Computed values

HSE06 hybrid DFT predicts that monoclinic Am4O11Pa2 in No. 5 has a theoretical minimum direct band gap of 2.17 eV.
r2SCAN+rVV10 predicts that rhombohedral Ag3ITe in No. 146 has a theoretical minimum direct band gap of 1.24 eV and a theoretical E_gap with SO coupling of 0.99 eV.
HSE06 hybrid DFT predicts that monoclinic PuS4ScTl2 in No. 10 has a theoretical minimum direct band gap of 1.73 eV.
HSE06 hybrid DFT predicts that half-Heusler AlLiSn has a theoretical minimum direct band gap of 1.73 eV, a theoretical E_gap with SO coupling of 0.31 eV and a theoretical SOC-corrected minimum direct gap of 1.58 eV.
HSE06 hybrid DFT gives PbTi2O6 in C2/m a theoretical minimum direct band gap of 2.53 eV, a theoretical E_gap with SO coupling of 2.24 eV and a theoretical SOC-corrected minimum direct gap of 2.54 eV.
HSE06 hybrid DFT predicts that NaPrSe2 in R-3m (remark: 4f levels left out) has a theoretical minimum direct band gap of 3.26 eV.
HSE06 hybrid DFT gives ZnMnSe2 in R3m a theoretical minimum direct band gap of 2.45 eV.
HSE06 hybrid DFT predicts that monoclinic Na4Se4Th in No. 12 has a theoretical minimum direct band gap of 2.92 eV, a theoretical E_gap with SO coupling of 2.87 eV and a theoretical SOC-corrected minimum direct gap of 2.87 eV.